| crystal | functional | remark | result |
|---|---|---|---|
| a-La$_{23.1}$Al$_{8.1}$Hf$_{7.3}$O$_{61.5}$ | r²SCAN+rVV10 | a learned potential made the glass | harmonic vibrational heat capacity per unit mass at 100 K 0.163 J/(g K); harmonic vibrational heat capacity per unit mass at 150 K 0.233 J/(g K); harmonic vibrational heat capacity per unit mass at 200 K 0.284 J/(g K); harmonic vibrational heat capacity per unit mass at 250 K 0.320 J/(g K); harmonic vibrational heat capacity per unit mass at 300 K 0.346 J/(g K); harmonic vibrational heat capacity per unit mass at 400 K 0.379 J/(g K) |
| zirconium-aluminum-nickel amorphous alloy (55 at.% Zr, 27 at.% Al and 18 at.% Ni) | r2SCAN | a learned potential made the glass | harmonic vibrational heat capacity per unit mass at 100 K 0.225 J/(g K); harmonic vibrational heat capacity per unit mass at 150 K 0.286 J/(g K); harmonic vibrational heat capacity per unit mass at 200 K 0.316 J/(g K); harmonic vibrational heat capacity per unit mass at 250 K 0.332 J/(g K); harmonic vibrational heat capacity per unit mass at 300 K 0.342 J/(g K); harmonic vibrational heat capacity per unit mass at 400 K 0.352 J/(g K) |
| Mo$_7$Co$_3$ amorphous alloy | r2SCAN | a learned potential made the glass; some cells are partly ordered | harmonic vibrational heat capacity per unit mass at 500 K 0.287 J/(g K); harmonic vibrational heat capacity per unit mass at 600 K 0.289 J/(g K) |
| a-Hf$_{19.6}$Al$_{8.4}$Ta$_{5.7}$O$_{66.2}$ | r²SCAN+rVV10 | a learned potential made the glass | harmonic vibrational heat capacity per unit mass at 500 K 0.375 J/(g K); harmonic vibrational heat capacity per unit mass at 600 K 0.390 J/(g K) |
| non-crystalline (In2O3)0.219(ZnO)0.438(Ga2O3)0.203(Al2O3)0.141 | r²SCAN+rVV10 | a learned potential made the glass | harmonic vibrational heat capacity per unit mass at 500 K 0.550 J/(g K); harmonic vibrational heat capacity per unit mass at 600 K 0.569 J/(g K) |
| amorphous Ge38Sb26Se36 | r²SCAN+rVV10 | a learned potential made the glass | harmonic vibrational heat capacity per unit mass at 500 K 0.280 J/(g K); harmonic vibrational heat capacity per unit mass at 600 K 0.281 J/(g K) |
| cobalt-titanium-boron amorphous alloy (61 at.% Co, 19 at.% Ti and 20 at.% B) | r2SCAN | a learned potential made the glass | harmonic vibrational heat capacity per unit mass at 100 K 0.232 J/(g K); harmonic vibrational heat capacity per unit mass at 150 K 0.331 J/(g K); harmonic vibrational heat capacity per unit mass at 200 K 0.391 J/(g K); harmonic vibrational heat capacity per unit mass at 250 K 0.429 J/(g K); harmonic vibrational heat capacity per unit mass at 300 K 0.454 J/(g K); harmonic vibrational heat capacity per unit mass at 400 K 0.483 J/(g K) |
| a-(Al$_{0.85}$Y$_{0.15}$)$_2$O$_3$ | r²SCAN+rVV10 | a learned potential made the glass | harmonic vibrational heat capacity per unit mass at 100 K 0.212 J/(g K); harmonic vibrational heat capacity per unit mass at 150 K 0.363 J/(g K); harmonic vibrational heat capacity per unit mass at 200 K 0.495 J/(g K); harmonic vibrational heat capacity per unit mass at 250 K 0.602 J/(g K); harmonic vibrational heat capacity per unit mass at 300 K 0.687 J/(g K); harmonic vibrational heat capacity per unit mass at 400 K 0.802 J/(g K) |
| amorphous indium-antimony-selenium (18 at.% In, 6 at.% Sb and 76 at.% Se) | r²SCAN+rVV10 | a learned potential made the glass | harmonic vibrational heat capacity per unit mass at 100 K 0.212 J/(g K); harmonic vibrational heat capacity per unit mass at 150 K 0.245 J/(g K); harmonic vibrational heat capacity per unit mass at 200 K 0.260 J/(g K); harmonic vibrational heat capacity per unit mass at 250 K 0.268 J/(g K); harmonic vibrational heat capacity per unit mass at 300 K 0.273 J/(g K); harmonic vibrational heat capacity per unit mass at 400 K 0.277 J/(g K) |
| iron-cobalt-zirconium-boron amorphous alloy (56 at.% Fe, 20 at.% Co, 13 at.% Zr and 11 at.% B) | r2SCAN | a learned potential made the glass | harmonic vibrational heat capacity per unit mass at 100 K 0.229 J/(g K); harmonic vibrational heat capacity per unit mass at 150 K 0.311 J/(g K); harmonic vibrational heat capacity per unit mass at 200 K 0.356 J/(g K); harmonic vibrational heat capacity per unit mass at 250 K 0.382 J/(g K); harmonic vibrational heat capacity per unit mass at 300 K 0.398 J/(g K); harmonic vibrational heat capacity per unit mass at 400 K 0.417 J/(g K) |
| a-B$_{24}$La$_{15.8}$Si$_3$O$_{40}$N$_{17.2}$ | r²SCAN+rVV10 | a learned potential made the glass | harmonic vibrational heat capacity per unit mass at 500 K 0.574 J/(g K); harmonic vibrational heat capacity per unit mass at 600 K 0.609 J/(g K) |
| a-Hf$_{13.8}$Al$_{12.8}$Ti$_{8.9}$O$_{64.5}$ | r²SCAN+rVV10 | a learned potential made the glass | harmonic vibrational heat capacity per unit mass at 100 K 0.148 J/(g K); harmonic vibrational heat capacity per unit mass at 150 K 0.238 J/(g K); harmonic vibrational heat capacity per unit mass at 200 K 0.313 J/(g K); harmonic vibrational heat capacity per unit mass at 250 K 0.371 J/(g K); harmonic vibrational heat capacity per unit mass at 300 K 0.415 J/(g K); harmonic vibrational heat capacity per unit mass at 400 K 0.474 J/(g K) |